Calculated properties

DD-RSH-CAM gives a H interstitial in HfZrO<sub>4</sub> [P2<sub>1</sub>, no. 4] (chemically ordered alloy) a d<sub>min</sub>(H–O), q = +1 of 0.96 Å and a d<sub>min</sub>(H–Zr), q = -1 of 1.98 Å.

DD-RSH-CAM gives a H interstitial in anatase TiO<sub>2</sub> [I4<sub>1</sub>/amd, no. 141] a d<sub>min</sub>(H–O), q = +1 of 0.96 Å and a d<sub>min</sub>(H–O), q = 0 of 0.96 Å.

HSE06 predicts that interstitial H in MgAl2O4 spinel [Fd-3m] has a d<sub>min</sub>(H–O), q = +1 of 0.98 Å and a d<sub>min</sub>(H–Mg), q = -1 of 1.64 Å.

DD-RSH-CAM predicts that a H interstitial in rhombohedral YOF [R-3m, no. 166] has a d<sub>min</sub>(H–O), q = +1 of 0.95 Å and a d<sub>min</sub>(H–O), q = -1 of 2.44 Å.